compound; space group; system; method; result
ordered K2LiAl0.5Ga0.5P2; I222, No. 23; -; PBEsol; energy of formation -0.6 eV/atom
ordered Hf0.2Zr0.8Se2; C2/m, No. 12; neutral selenium self-interstitial, 30-atom supercell, elemental reference states; HSE06+D3(BJ); defect formation energy 1.8 eV
Ba3Sr2Ca; Cmmm, No. 65; -; optB88-vdW; density of states within about 0.2 eV of the Fermi level 1.354 states/eV per atom
WRh2Cu; -; thin (100)-oriented layer, ~8 Å thick ({110} of the parent tetragonal lattice), outermost Cu replaced by Ag; BEEF-vdW; density of states within about 0.2 eV of the Fermi level 1.018 states/eV per atom